DFT results

We ran PBEsol+U+V (U and V by linear response) on tetragonal ferroferric oxide [I4₁/amd] (element: Fe) and found that its maximum atomic moment m_max within PBEsol+U+V is 3.95 μ_B.